Calculated properties

## rhombohedral Fe₂CoSiO₆ (R3)
r2SCAN+U results
ΔE_f: -1.9 eV per atom

## Li2Fe3NbO8 (Cc)
r2SCAN+U results
ΔE_f: -2.1 eV per atom

## TiKO₂F perovskite (P4/mmm)
r2SCAN+rVV10 results
ΔE_f: -3.1 eV per atom

## orthorhombic Cu₇GdLa (Cmc2₁)
DFT-PBE results
ΔE_f: -0.2 eV per atom

## cubic InAcNa₂ (Fm-3m)
DFT-r2SCAN results
ΔE_f: -0.1 eV per atom

## WMoTe4 (Pmn21)
DFT-r2SCAN results
ΔE_f: -0.2 eV per atom

## triclinic (C₂H₈N)₂(Br₂)Br₂ (P-1)
r2SCAN+rVV10 results
ΔE_f: -0.3 eV per atom

## monoclinic Mo₃CrN₄ (Pm)
DFT-r2SCAN results
ΔE_f: -0.5 eV per atom

## hexagonal V₂TaH (P6₃/mmc)
DFT-r2SCAN results
ΔE_f: -0.2 eV per atom

## monoclinic GaCd₃Sb₃ (P2₁/c)
r2SCAN+rVV10 results
ΔE_f: 0.0 eV per atom

## chalcopyrite zinc silicon nitride
DFT-r2SCAN results
ΔE_f: -1.0 eV per atom

## monoclinic lithium iron(III) pyrophosphate (C2)
PBE+U results
ΔE_f: -2.4 eV per atom

## tetragonal Fe₂ZnTe₄ (I-42m)
DFT-r2SCAN results
ΔE_f: -0.1 eV per atom

## ScCrF5 (P-1)
r2SCANh results
ΔE_f: -3.7 eV per atom

## hexagonal Ga₃Hf₂Sc₃ (P6₃/mcm), treated as non-magnetic
DFT-r2SCAN results
ΔE_f: -0.5 eV per atom

## monoclinic boron oxyfluoride (P2₁)
r2SCAN+D4 results
ΔE_f: -2.7 eV per atom
experimental value: B3O3F3 (phase not stated): formation enthalpy = -2454 kJ/mol (298.15 K, solution calorimetry)